DFT results

We ran r2SCAN+rVV10 on the etch step I(g) → I (on the site's own Ge), with the surface's Ge-I parted (the first reaction of I• near the Ge-Si back bond of (*Si)GeI3) on Si(111):H with one H per top Si (periodic surface cell, 1.15 nm² in area) and found that its new germanium–iodine bond length in the product is 2.54 angstrom.